Computed values

According to optB86b-vdW, 2L SnSe₂ with antiparallel AbC-AcB stacking order (ε_xx = ε_yy = +4%, atomic planes listed from the bottom, A/B/C for anions and a/b/c for cations) (remark: not checked against measurements) has a valence band edge E_v relative to the vacuum above the top surface of -6.103 eV and a CBM vs. vacuum (top surface) of -5.613 eV.
At the HSE06 on r²SCAN+rVV10 geometries level, a 5-layer stack of WS2 in AbA BcB AbA BcB CaC stacking (sites lettered from the bottom, anions in capitals) (remark: not checked against measurements) shows a Γ-point valence band edge referenced to the upper vacuum level of -5.586 eV, a proportion of the valence-band-edge state localised in layer 1 from the bottom of 5 %, a proportion of the valence-band-edge state localised in layer 2 from the bottom of 23 %, a proportion of the valence-band-edge state localised in layer 3 from the bottom of 33 %, a proportion of the valence-band-edge state localised in layer 4 from the bottom of 30 % and a proportion of the valence-band-edge state localised in layer 5 from the bottom of 9 %.
According to rev-vdW-DF2, parallel-stacked bilayer MoS₂ in AbA BcB registry (ε_xx = ε_yy = +1%, atomic planes listed from the bottom, A/B/C for anions and a/b/c for cations) (remark: not checked against measurements) has a valence band edge E_v relative to the vacuum above the top surface of -5.672 eV and a CBM vs. vacuum (top surface) of -4.635 eV.
According to r²SCAN+rVV10, a 3-layer stack of BN in Ab Bc Ca stacking (sites labeled bottom to top, uppercase for anions and lowercase for cations) (remark: not checked against measurements) has an absolute K-point VBM position (referenced to the vacuum above) of -5.854 eV, a proportion of the valence-band-edge state localised in layer 1 from the bottom of 100 %, a proportion of the valence-band-edge state localised in layer 2 from the bottom of 0.00 %, a proportion of the valence-band-edge state localised in layer 3 from the bottom of 0.00 %, a M-point conduction-band minimum (CBM) measured from the upper-surface vacuum level of -1.000 eV and a CBM weight on layer 1 from the bottom of 15 %.